{"formula": "monoclinic GaAl7N8", "sg": "Cm, #8", "case": "Mg_Al, an ordered alloy, on the 2a site with 4 N neighbours at a mean 1.90 Å", "xc": "DD-RSH-CAM", "remark": "a further charge may be stable; this method missed its lab check", "highest stable charge [e]": 0.00, "lowest stable charge [e]": -1}
{"formula": "cristobalite-like GeSe2", "sg": "I-42d", "case": "Ga on Ge's site", "xc": "HSE06", "remark": "not checked against measurements", "highest stable charge [e]": 1, "lowest stable charge [e]": -1}
{"formula": "cubic Y2O3", "case": "Ag_i", "xc": "DD-RSH-CAM", "remark": "a lower state may be missing; the carriers may be the host's own; a charge may not be stable; a further charge may be stable; this method missed its lab check", "highest stable charge [e]": 3}
{"formula": "free-standing single layer of 1T-PtS2 with one adsorbed nickel atom", "xc": "dielectric-dependent range-separated hybrid r2SCAN", "highest stable charge [e]": 1, "lowest stable charge [e]": -1}
{"formula": "alpha-quartz GeO2", "case": "C_i", "xc": "DD-RSH-CAM", "remark": "a further charge may be stable; a lower state may be missing; this method missed its lab check", "highest stable charge [e]": 4, "lowest stable charge [e]": 0.00}
{"formula": "Zn on Sn's site in free-standing monolayer 1T-SnSe2", "xc": "HSE06", "remark": "a charge is only barely stable", "highest stable charge [e]": 2, "lowest stable charge [e]": -2}
{"formula": "zinc-blende ZnSe", "sg": "F-43m, #216", "case": "B_Se", "xc": "HSE06", "highest stable charge [e]": 1, "lowest stable charge [e]": -2}
{"formula": "beta-Si3N4", "case": "Cr_i", "xc": "HSE06", "remark": "a lower state may be missing; this method missed its lab check", "highest stable charge [e]": 2, "lowest stable charge [e]": -3}
{"formula": "Ge-I", "case": "Nb_Ge", "xc": "r2SCAN with HSE06 band edges", "remark": "a further charge may be stable; this method missed its lab check", "highest stable charge [e]": 1}
{"formula": "sinoite (Si2ON2)", "case": "Ag_Si", "xc": "r2SCAN with HSE06 band edges", "highest stable charge [e]": 1, "lowest stable charge [e]": -3}
{"formula": "wurtzite AlN", "case": "Ti_Al", "xc": "r2SCAN with HSE06 band edges", "remark": "this method missed its lab check", "highest stable charge [e]": 1, "lowest stable charge [e]": -1}
{"formula": "β-Ga2O3", "sg": "C2/m", "case": "Fe on Ga's site, on the 4i site with 6 O neighbours at a mean 2.00 Å", "xc": "HSE06", "remark": "a charge may not be stable; a further charge may be stable; the carriers may be the host's own; this method missed its lab check", "highest stable charge [e]": 2}
{"formula": "MgAl2O4 spinel", "sg": "Fd-3m, #227", "case": "Cr_i", "xc": "DD-RSH-CAM", "remark": "a lower state may be missing; the carriers may be the host's own; a charge may not be stable; this method missed its lab check", "highest stable charge [e]": 4}
{"formula": "bixbyite In2O3", "sg": "Ia-3, #206", "case": "As_i", "xc": "HSE06", "remark": "a lower state may be missing; this method missed its lab check", "highest stable charge [e]": 5, "lowest stable charge [e]": 0.00}
{"formula": "tetragonal MgF2", "case": "P_F", "xc": "DD-RSH-CAM", "remark": "a further charge may be stable", "highest stable charge [e]": 4, "lowest stable charge [e]": -2}
{"formula": "zincite (ZnO)", "case": "Ag_i", "xc": "DD-RSH-CAM", "remark": "a lower state may be missing; this method missed its lab check", "highest stable charge [e]": 2, "lowest stable charge [e]": 0.00}
{"formula": "diamond cubic Si", "sg": "Fd-3m", "case": "Ni on Si's site", "xc": "DD-RSH-CAM", "remark": "a further charge may be stable; this method missed its lab check", "highest stable charge [e]": 0.00, "lowest stable charge [e]": -1}
{"formula": "hexagonal La2O3", "sg": "P-3m1, #164", "case": "Ta_La", "xc": "HSE06", "remark": "a further charge may be stable", "highest stable charge [e]": 2, "lowest stable charge [e]": -4}
{"formula": "monoclinic InAl7N8", "sg": "Cm, #8", "case": "P_In, an ordered alloy", "xc": "r2SCAN with HSE06 band edges", "remark": "a further charge may be stable", "highest stable charge [e]": 2, "lowest stable charge [e]": 0.00}
{"formula": "alpha-MoTe2", "case": "Zn_i", "xc": "HSE06", "remark": "a further charge may be stable; a lower state may be missing; this method missed its lab check", "highest stable charge [e]": 2, "lowest stable charge [e]": 0.00}
{"formula": "zinc-blende AlAs", "case": "Gd_Al", "xc": "DD-RSH-CAM", "remark": "a charge may not be stable", "highest stable charge [e]": 2, "lowest stable charge [e]": 0.00}
{"formula": "orthorhombic GeAsSe", "sg": "Pnna, #52", "case": "O_Se", "xc": "r2SCAN+rVV10 with HSE06 band edges", "remark": "a charge may not be stable; a further charge may be stable", "highest stable charge [e]": 0.00, "lowest stable charge [e]": -2}
{"formula": "CuAu-ordered GaAlAs2", "case": "O_i, an ordered alloy", "xc": "HSE06", "remark": "a further charge may be stable; a lower state may be missing; this method missed its lab check", "highest stable charge [e]": 0.00, "lowest stable charge [e]": -2}
{"formula": "rhombohedral ZnInGaO4", "sg": "R3m, #160", "case": "Co_Ga", "xc": "HSE06", "remark": "this method missed its lab check", "highest stable charge [e]": 1, "lowest stable charge [e]": -1}
{"formula": "paratellurite (TeO2)", "case": "H_i", "xc": "r2SCAN with HSE06 band edges", "remark": "a further charge may be stable; not checked against measurements", "highest stable charge [e]": 1, "lowest stable charge [e]": -1}
{"formula": "zinc-blende GaSb", "case": "C_i", "xc": "HSE06", "remark": "a lower state may be missing; this method missed its lab check", "highest stable charge [e]": 1, "lowest stable charge [e]": -1}
{"formula": "2H-MoS2", "sg": "P6_3/mmc, #194", "case": "Ru_i", "xc": "DD-RSH-CAM", "remark": "a lower state may be missing; this method missed its lab check", "highest stable charge [e]": 2}
{"formula": "YAG (Y3Al5O12)", "sg": "Ia-3d", "case": "Ti on Al's site, on the 16a site with 6 O neighbours at a mean 1.92 Å", "xc": "DD-RSH-CAM", "remark": "this method missed its lab check", "highest stable charge [e]": 1}
{"formula": "triclinic HfZrO4", "sg": "P-1, #2", "case": "Ti_Zr, an ordered alloy", "xc": "r2SCAN with HSE06 band edges", "remark": "a further charge may be stable; this method missed its lab check", "highest stable charge [e]": 0.00, "lowest stable charge [e]": -2}
{"formula": "orthorhombic ZrO2", "sg": "Pca2_1, #29", "case": "Co_i", "xc": "DD-RSH-CAM", "remark": "a lower state may be missing; a charge may not be stable; a further charge may be stable; the carriers may be the host's own; this method missed its lab check", "highest stable charge [e]": 4}
{"formula": "orthorhombic Sb2Se3", "sg": "Pnma, #62", "case": "Ge_Sb, on the 4c site with 6 Se neighbours at a mean 2.95 Å", "xc": "r2SCAN+rVV10 with HSE06 band edges", "remark": "this method missed its lab check", "highest stable charge [e]": 3, "lowest stable charge [e]": -1}
{"formula": "tetragonal BaTiO3", "sg": "P4mm, #99", "case": "C_O, on the 2c site with 2 Ti neighbours at a mean 1.99 Å", "xc": "HSE06", "remark": "the perfect host is probably unstable at 0 K; a further charge may be stable", "highest stable charge [e]": 4, "lowest stable charge [e]": -2}